Simulation summary

zinc-blende GaAs (F-43m, no. 216), Pd incorporated on the Ga sublattice (Pd_Ga), in its lowest form at each charge | DFT-HSE06 (remark: the spin is unsure) | relaxation volume of the defect with charge 0 0.1 Å³ | rate of change of formation energy with (001) in-plane biaxial tensile strain at charge 0 -1 meV/% | formation energy change per unit tensile strain under [110] uniaxial stress, defect charge 0 0 meV/%
zinc-blende ZnTe, Bi incorporated on the Zn sublattice (Bi_Zn), in its lowest form at each charge | DFT-r2SCAN (remark: not checked against measurements) | Ω_rel for q = -1 with EF at the valence-band maximum 30.6 Å³ | relaxation volume (charge state -1, electron reservoir at the CBM) 14.4 Å³ | biaxial strain coefficient of the defect formation energy ((001) plane, tensile positive), lowest value over all orientations, charge state -1, Fermi energy at the valence-band edge -96 meV/% | (dE_f/dε_∥)_max over orientations, (001) biaxial strain, tension positive, q = -1, EF = E_VBM -70 meV/% | strain sensitivity of the defect formation energy under [110] uniaxial tensile stress, signed minimum over orientations (q = -1, Fermi level at VBM) -51 meV/% | strain coefficient of the formation energy (tension positive) for uniaxial loading along [110] with free lateral relaxation, most positive over orientations, charge -1, Fermi level at EV -31 meV/%
wurtzite GaN (P63mc), Cd on Ga's site next to a vacancy of N, in its lowest form at each charge | DFT-r2SCAN (remark: not checked against measurements) | relaxation volume of the defect with charge 0 2.6 Å³ | rate of change of formation energy with (001) in-plane biaxial tensile strain at charge 0 -28 meV/% | minimum ∂E_form/∂ε over orientations, uniaxial tension along [100] with lateral relaxation, charge state 0 -30 meV/% | highest slope of formation energy vs. tensile strain among defect orientations, uniaxial stress along [100], charge 0 1 meV/%
cubic Sc2O3, Mg-Zr pair (Mg_Sc–Zr_Sc), in its lowest form at each charge | DFT-r2SCAN (remark: not checked against measurements) | relaxation volume of the defect with charge 0 0.1 Å³ | lowest (most negative or least positive) strain derivative of the formation energy among defect orientations, (001) biaxial tension, q = 0 -2 meV/% | max. slope of formation energy vs. (001) biaxial tensile strain across orientational variants of the defect, charge 0 0 meV/% | minimum ∂E_form/∂ε over orientations, uniaxial tension along [110] with lateral relaxation, charge state 0 -6 meV/% | highest slope of formation energy vs. tensile strain among defect orientations, uniaxial stress along [110], charge 0 3 meV/%
cubic Y2O3 (Ia-3, no. 206), Ca-vacancy pair (Ca_Y–V_Y), in the lowest form on its migration path | DFT-PBEsol (remark: the pair may not be bound; a rival form or path lies close; not checked against measurements) | Ω_rel for q = -4 with EF at the valence-band maximum 18.4 Å³ | relaxation volume (charge state -4, electron reservoir at the CBM) 2.0 Å³
bixbyite In2O3 (Ia-3), Ga on In's site next to interstitial F, in its lowest form at each charge | DD-r²SCAN (remark: not checked against measurements) | Ω_rel for q = -1 with EF at the valence-band maximum -1.9 Å³ | relaxation volume (charge state -1, electron reservoir at the CBM) -7.6 Å³ | biaxial strain coefficient of the defect formation energy ((001) plane, tensile positive), lowest value over all orientations, charge state -1, Fermi energy at the valence-band edge 16 meV/% | (dE_f/dε_∥)_max over orientations, (001) biaxial strain, tension positive, q = -1, EF = E_VBM 29 meV/% | strain sensitivity of the defect formation energy under [110] uniaxial tensile stress, signed minimum over orientations (q = -1, Fermi level at VBM) -29 meV/% | strain coefficient of the formation energy (tension positive) for uniaxial loading along [110] with free lateral relaxation, most positive over orientations, charge -1, Fermi level at EV 41 meV/%
HfO2 (Pca21), F on O's site next to Y on Hf's site, in its lowest form at each charge | DFT-r2SCAN (remark: not checked against measurements) | Ω_rel for q = +1 with EF at the valence-band maximum 7.4 Å³ | relaxation volume (charge state +1, electron reservoir at the CBM) 9.1 Å³
α-quartz SiO2 (P3221), B on Si's site next to N on O's site, in its lowest form at each charge | DFT-r2SCAN (remark: not checked against measurements) | Ω_rel for q = -1 with EF at the valence-band maximum -10.2 Å³ | relaxation volume (charge state -1, electron reservoir at the CBM) -25.1 Å³
rutile GeO2 (P42/mnm), Ir on Ge's site, in its lowest form at each charge | DD-r²SCAN (remark: not checked against measurements) | Ω_rel for q = +1 with EF at the valence-band maximum 4.3 Å³ | relaxation volume (charge state +1, electron reservoir at the CBM) 12.7 Å³
4H-SiC (P6_3mc, no. 186), C-on-Si antisite defect next to vanadium incorporated on the Si sublattice, in its lowest form at each charge | DD-r²SCAN (remark: not checked against measurements) | Ω_rel for q = -1 with EF at the valence-band maximum -3.8 Å³ | relaxation volume (charge state -1, electron reservoir at the CBM) -4.2 Å³ | rate of change of the formation energy with equibiaxial tensile strain in (001), charge -1, Fermi level at the top of the valence band 94 meV/% | strain sensitivity of the defect formation energy under [100] uniaxial tensile stress, signed minimum over orientations (q = -1, Fermi level at VBM) 11 meV/% | strain coefficient of the formation energy (tension positive) for uniaxial loading along [100] with free lateral relaxation, most positive over orientations, charge -1, Fermi level at EV 54 meV/%
wurtzite ZnO (P63mc), Pd on Zn's site, in its lowest form at each charge | DFT-r2SCAN (remark: not checked against measurements) | relaxation volume of the defect with charge 0 5.0 Å³ | rate of change of formation energy with (001) in-plane biaxial tensile strain at charge 0 -85 meV/% | minimum ∂E_form/∂ε over orientations, uniaxial tension along [100] with lateral relaxation, charge state 0 -56 meV/% | highest slope of formation energy vs. tensile strain among defect orientations, uniaxial stress along [100], charge 0 -5 meV/%
cubic BAs (F-43m), As on B's site next to Be on B's site, in its lowest form at each charge | DFT-HSE06 (remark: not checked against measurements) | Ω_rel for q = -1 with EF at the valence-band maximum 22.9 Å³ | relaxation volume (charge state -1, electron reservoir at the CBM) 23.9 Å³ | biaxial strain coefficient of the defect formation energy ((001) plane, tensile positive), lowest value over all orientations, charge state -1, Fermi energy at the valence-band edge -326 meV/% | (dE_f/dε_∥)_max over orientations, (001) biaxial strain, tension positive, q = -1, EF = E_VBM -298 meV/% | strain sensitivity of the defect formation energy under [110] uniaxial tensile stress, signed minimum over orientations (q = -1, Fermi level at VBM) -188 meV/% | strain coefficient of the formation energy (tension positive) for uniaxial loading along [110] with free lateral relaxation, most positive over orientations, charge -1, Fermi level at EV -116 meV/%
rutile SnO2 (P42/mnm), S on O's site next to a vacancy of O, in the lowest form on its migration path | DFT-HSE06 (remark: a rival form or path lies close; not checked against measurements) | Ω_rel for q = +2 with EF at the valence-band maximum 12.0 Å³ | relaxation volume (charge state +2, electron reservoir at the CBM) 29.6 Å³
β-Ga2O3 (C2/m), Cl on O's site next to Zn on Ga's site, in its lowest form at each charge | DFT-r2SCAN (remark: not checked against measurements) | Ω_rel for q = +2 with EF at the valence-band maximum 11.8 Å³ | relaxation volume (charge state +2, electron reservoir at the CBM) 26.2 Å³ | rate of change of the formation energy with equibiaxial tensile strain in (001), charge +2, Fermi level at the top of the valence band -121 meV/% | dE_f/dε (uniaxial stress ∥ [100], tensile ε > 0, q = +2, EF = E_VBM) 34 meV/%
zinc-blende ZnS (F-43m), Sc on Zn's site, in its lowest form at each charge | DFT-r2SCAN (remark: not checked against measurements) | Ω_rel for q = +1 with EF at the valence-band maximum 13.4 Å³ | relaxation volume (charge state +1, electron reservoir at the CBM) 22.8 Å³ | rate of change of the formation energy with equibiaxial tensile strain in (001), charge +1, Fermi level at the top of the valence band -53 meV/% | dE_f/dε (uniaxial stress ∥ [110], tensile ε > 0, q = +1, EF = E_VBM) -27 meV/%
TaC (Fm-3m, no. 225), V_C–S complex, S next to 6 Ta and 12 C | DFT-r2SCAN (remark: rough, from a coarse k-mesh) | trace of the relaxation volume tensor 10.2 Å³
hexagonal La2O3 (P-3m1), Y on La's site next to interstitial H, in its lowest form at each charge | DFT-r2SCAN (remark: not checked against measurements) | Ω_rel for q = +1 with EF at the valence-band maximum -1.0 Å³ | relaxation volume (charge state +1, electron reservoir at the CBM) -0.7 Å³ | rate of change of the formation energy with equibiaxial tensile strain in (001), charge +1, Fermi level at the top of the valence band 22 meV/% | strain sensitivity of the defect formation energy under [100] uniaxial tensile stress, signed minimum over orientations (q = +1, Fermi level at VBM) -29 meV/% | strain coefficient of the formation energy (tension positive) for uniaxial loading along [100] with free lateral relaxation, most positive over orientations, charge +1, Fermi level at EV 29 meV/%
w-AlN, Ga-Hf pair (Ga_Al–Hf_Al), in its lowest form at each charge | DD-r²SCAN (remark: not checked against measurements) | Ω_rel for q = -1 with EF at the valence-band maximum 16.2 Å³ | relaxation volume (charge state -1, electron reservoir at the CBM) 9.2 Å³ | rate of change of the formation energy with equibiaxial tensile strain in (001), charge -1, Fermi level at the top of the valence band -423 meV/% | strain sensitivity of the defect formation energy under [100] uniaxial tensile stress, signed minimum over orientations (q = -1, Fermi level at VBM) -165 meV/% | strain coefficient of the formation energy (tension positive) for uniaxial loading along [100] with free lateral relaxation, most positive over orientations, charge -1, Fermi level at EV -143 meV/%
diamond-cubic Ge (Fd-3m), Se on Ge's site, in its lowest form at each charge | DFT-HSE06 | Ω_rel for q = +1 with EF at the valence-band maximum 10.9 Å³ | relaxation volume (charge state +1, electron reservoir at the CBM) 19.0 Å³ | rate of change of the formation energy with equibiaxial tensile strain in (001), charge +1, Fermi level at the top of the valence band -64 meV/% | dE_f/dε (uniaxial stress ∥ [110], tensile ε > 0, q = +1, EF = E_VBM) -31 meV/%
zircon-type ZrSiO4, F-P pair (F_O–P_Si), in its lowest form at each charge | DFT-HSE06 (remark: not checked against measurements) | relaxation volume of the defect with charge 0 2.3 Å³ | rate of change of formation energy with (001) in-plane biaxial tensile strain at charge 0 9 meV/% | minimum ∂E_form/∂ε over orientations, uniaxial tension along [100] with lateral relaxation, charge state 0 -11 meV/% | highest slope of formation energy vs. tensile strain among defect orientations, uniaxial stress along [100], charge 0 20 meV/%
bcc Fe, Sc substitutional (Sc_Fe) | RPBE (remark: this method missed its lab check) | trace of the relaxation volume tensor 8.2 Å³ | dE_f/dε for biaxial strain in the (110) plane, tension positive -101 meV/% | slope of defect formation energy vs. axial tensile strain, uniaxial stress in the [100] direction -27 meV/%
rock-salt MgO, Ti-vacancy pair (Ti_Mg–V_Mg), in its lowest form at each charge | DD-r²SCAN (remark: not checked against measurements) | Ω_rel for q = -2 with EF at the valence-band maximum 8.2 Å³ | relaxation volume (charge state -2, electron reservoir at the CBM) -12.5 Å³
diamond (C), Mg-N pair (Mg_C–N_C), in its lowest form at each charge | DFT-r2SCAN | relaxation volume of the defect with charge 0 10.1 Å³ | lowest (most negative or least positive) strain derivative of the formation energy among defect orientations, (001) biaxial tension, q = 0 -542 meV/% | max. slope of formation energy vs. (001) biaxial tensile strain across orientational variants of the defect, charge 0 -490 meV/% | minimum ∂E_form/∂ε over orientations, uniaxial tension along [110] with lateral relaxation, charge state 0 -279 meV/% | highest slope of formation energy vs. tensile strain among defect orientations, uniaxial stress along [110], charge 0 -216 meV/%
theta-Al2O3 (C2/m, no. 12), C at an interstitial site (C_i), in the lowest form on its migration path | DFT-r2SCAN (remark: not checked against measurements) | Ω_rel for q = -2 with EF at the valence-band maximum 14.9 Å³ | relaxation volume (charge state -2, electron reservoir at the CBM) 0.5 Å³
rhombohedral LaAlO3, F-Mg pair (F_O–Mg_Al), in its lowest form at each charge | DD-r²SCAN (remark: rough, as the host's stress is far from linear; not checked against measurements) | Ω_rel for q = +1 with EF at the valence-band maximum 7.4 Å³ | relaxation volume (charge state +1, electron reservoir at the CBM) 6.0 Å³
zinc-blende InP (F-43m), Se on P's site, in its lowest form at each charge | DD-r²SCAN | Ω_rel for q = +1 with EF at the valence-band maximum 8.5 Å³ | relaxation volume (charge state +1, electron reservoir at the CBM) 22.6 Å³ | rate of change of the formation energy with equibiaxial tensile strain in (001), charge +1, Fermi level at the top of the valence band -34 meV/% | dE_f/dε (uniaxial stress ∥ [110], tensile ε > 0, q = +1, EF = E_VBM) -17 meV/%
hafnon (HfSiO4), Al-B pair (Al_Si–B_Si), in its lowest form at each charge | HSEsol (remark: not checked against measurements) | relaxation volume of the defect with charge 0 3.1 Å³ | rate of change of formation energy with (001) in-plane biaxial tensile strain at charge 0 -1 meV/% | minimum ∂E_form/∂ε over orientations, uniaxial tension along [100] with lateral relaxation, charge state 0 -61 meV/% | highest slope of formation energy vs. tensile strain among defect orientations, uniaxial stress along [100], charge 0 60 meV/%
Al3Ni (Pnma, no. 62), O-vacancy pair (O_i–V_Al), vacancy on the 4c Al site | DFT-r2SCAN | relaxation volume in a 192-site supercell 6.3 Å³ | minimum interatomic distance between the defect atom and Al 1.78 angstrom | separation between the O defect and the vacancy center 2.26 angstrom | Bader charge on the O point-defect atom -1.81 e
IrO2 (P4_2/mnm, no. 136), V_O–P complex, P next to 3 Ir and 1 O | DFT-r2SCAN (remark: rough, from a coarse k-mesh) | trace of the relaxation volume tensor 10.7 Å³
TiSi (Pnma, no. 62), Br interstitial migration, at rest Br takes a site of Si and pushes that atom out, at the highest saddle for diffusion in three dimensions, Br next to 6 Ti and 4 Si, host Si displaced off the lattice sites | DFT-r2SCAN (remark: rough, from a coarse k-mesh) | trace of the relaxation volume tensor 32.6 Å³
monoclinic ZrO2, Si-Ta pair (Si_Zr–Ta_Zr), in its lowest form at each charge | DD-r²SCAN (remark: not checked against measurements) | Ω_rel for q = +1 with EF at the valence-band maximum -5.4 Å³ | relaxation volume (charge state +1, electron reservoir at the CBM) -5.1 Å³ | rate of change of the formation energy with equibiaxial tensile strain in (001), charge +1, Fermi level at the top of the valence band 173 meV/% | dE_f/dε (uniaxial stress ∥ [100], tensile ε > 0, q = +1, EF = E_VBM) 24 meV/%
HfZrO4 (Pc), N on O's site next to W on Hf's site, an ordered alloy, in its lowest form at each charge | DFT-HSE06 (remark: not checked against measurements) | Ω_rel for q = -1 with EF at the valence-band maximum -0.1 Å³ | relaxation volume (charge state -1, electron reservoir at the CBM) -1.8 Å³